Task: estimate the r2SCAN result for HfO2 in Pmn21 (remark: doubtful).
Answer: hole effective mass m_h* harmonically averaged over directions 3.193 mₑ

Q: What does PBEsol+D3(BJ) give for B2AsP in Pmc21?
A: The hole effective mass m_h* harmonically averaged over directions is 0.326 mₑ.

Q: What does LDA give for LiNbRuPb in F-43m?
A: The hole effective mass m_h* harmonically averaged over directions is 0.623 mₑ.

Task: estimate the PBEsol result for Mg3Cd3S2Te4 in Cm.
Answer: hole effective mass m_h* harmonically averaged over directions 0.302 mₑ